First-principles data

r2SCAN+rVV10 predicts that the reaction PH2C(CH3)3(g) → PHC(CH3)3* + H* (dissociative adsorption) at the two atoms of one dimer (bare Si and bare Si) on clean Si(001)-(2×1) (surface cell area 2.36 nm²) (remark: not checked against measurements) has an E_ads before reaction (negative = bound) of -1.81 eV and a product energy referenced to the separated reactants of -2.51 eV. RPBE//r2SCAN+rVV10 predicts that the etch step (*N)2(*NH)Si(CF3) + HF(g) → (*N)2SiF(CF3) + *NH2 (HF breaking the Si-N back bond (to *NH)) on (0001)-oriented β-Si₃N₄ covered by NH₂ and NH species at respective areal densities of 6.0 and 6.0 per nm² (1.50 nm² supercell) (remark: not checked against measurements) has an adsorption energy E_ads before reaction (negative = exothermic) of -0.30 eV and a relative energy of the product (separated reactants = 0) of 1.67 eV. HSE06-D3(BJ)//r2SCAN+rVV10 with a CCSD(T) cluster correction gives the reaction SnH4(g) + H* → SnH3* + H2(g) (exchange with a surface group; the two bonds swap partners) at a surface Ge atom on Ge(111) surface with H termination (surface cell area 1.25 nm²) (remark: not checked against measurements) an E_ads before reaction (negative = bound) of -0.25 eV. RPBE//r2SCAN+rVV10 gives the reaction SiH4(g) → SiH3* + H* (dissociative adsorption; SiH3 goes to the Ge atom and H to the Si atom) at the two atoms of one dimer (bare Si and bare Ge) on clean Si(001)-(2×1) (surface cell area 2.36 nm²) (remark: not checked against measurements) an E_ads before reaction (negative = bound) of 0.13 eV and a product energy referenced to the separated reactants of -1.31 eV. ωB97M-V//r2SCAN+rVV10 gives the reaction HfCl4 → HfCl3* + Cl* (dissociative adsorption) on bare β-Ga₂O₃(010) (surface cell area 1.37 nm²) (remark: not checked against measurements) an E_ads before reaction (negative = bound) of -4.02 eV, a product energy referenced to the separated reactants of -4.20 eV and a ΔE_rxn from the separated reactants to the product, at the most favourable site found of -4.64 eV. HSE06-D3(BJ)//r2SCAN+rVV10 predicts that the reaction O-H* + SiMe3(NMe2) → O-SiMe3* + HNMe2 (first ligand exchange) on hydroxylated monoclinic HfO2(-111), with 2.3 terminal OH, 2.3 bridging OH and 2.3 H2O per nm² (1.31 nm² cell) (remark: not checked against measurements) has an adsorption energy E_ads of the reactant (negative = exothermic) of -0.92 eV, a reaction energy from separated reactants to separated products of -0.76 eV and a ΔE_rxn (separated reactants → separated products, best site found) of -1.02 eV. rev-vdW-DF2//r2SCAN+rVV10 predicts that the etch step (*O)2Si(CH3)2 + H2O(g) → (*O)2Si(CH3)(OH) + CH4(g) (H2O replacing CH3) on a-SiO₂ with 4.1 Si-CH₃ groups/nm² (central Si with r(Si–O) = 1.64, 1.65 Å and r(Si–C) = 1.84, 1.85 Å before reaction, scissile bond 1.85 Å, A_cell = 1.45 nm²) (remark: not checked against measurements; one patch of a glass that a learned potential made; one site of one small amorphous model) has an adsorption energy E_ads before reaction (negative = exothermic) of -0.33 eV and a reaction energy ΔE at the most favourable site found (isolated reactants to isolated products) of -1.80 eV. r2SCAN+rVV10 gives the etch step *Ti + *NH2 + HF(g) → *Ti-F + NH3(g) (HF turning NH2 into NH3; once the site has reacted with 1 HF) on TiN(111), with a full layer of NH in the places of the next N (surface unit cell of 0.93 nm²) (remark: not checked against measurements) an E_ads before reaction (negative = bound) of -0.54 eV, a reaction energy from the separated reactants to the separated products of 0.45 eV, a ΔE_rxn (separated reactants → separated products, most favourable site found) of -1.41 eV and a reaction energy to the adsorbed products, referenced to the separated reactants, excluding desorption of -0.62 eV. HSE06-D3(BJ)//r2SCAN+rVV10 predicts that the reaction N2H4(g) → N2H3* + H* (dissociative adsorption; N2H3 goes to the Ga rest atom and H to the Ga adatom) at an adatom and the nearest rest atom (bare Ga and bare Ga) on clean GaN(0001) with a 2×2 Ga-adatom reconstruction (surface cell area 1.05 nm²) (remark: not checked against measurements) has an E_ads before reaction (negative = bound) of -1.90 eV and a product energy referenced to the separated reactants of -1.35 eV.